First-principles data

cubic beryllium iron cobalt silicide BeFeCoSi (1 1 0) [F-43m, No. 216], film thickness 5.6 Å by PBEsol (remark: doubtful) => WF 5.03 eV
CoNiAsI [P3m1], sheet, 2 layers by LDA (remark: doubtful) => WF 3.69 eV
fcc iridium (0 0 1), film thickness 5.8 Å by PBE => WF 5.36 eV; vs measured: work function 5.67 eV (fcc, single crystal, (001) face)
orthorhombic vanadium boride V3B4 (1 0 0) [Immm, No. 71], film thickness 5.9 Å by PBEsol => WF 4.67 eV